First-principles data

We ran PBEsol on HSE06 geometries on F on O's site next to F on O's site in α-Al2O3 (R-3c) (charge -1, spin 1/2, about C1 symmetry, nucleus: Al with 1 F at 1.89 Å and 2 O at 1.89 to 1.93 Å, with the most spin) (remark: this charge is never the stable one) and found that its quadrupole coupling constant CQ(²⁷Al) is 12.8 MHz and its spin-up minus spin-down electron count in the atom's Voronoi cell is 0.229 electrons.

We ran DD-PBE0 on HSE06 geometries on the Mg-vacancy pair (Mg_{Al}–V_{N}) in 2H-aluminium nitride (charge -1, spin 1/2, about Cs symmetry, nucleus: Al with 3 N at 1.90 Å, with the most spin) (remark: the sign means little, as η is near 1) and found that its quadrupole coupling constant CQ(²⁷Al) is 3.12 MHz.